First-principles data

Crystal; Space group; Functional; Remark; Top optical phonon [cm-1]
tetragonal In3P2As; I-4m2; MACE-MPA-0 (machine-learned potential); without LO-TO splitting; 313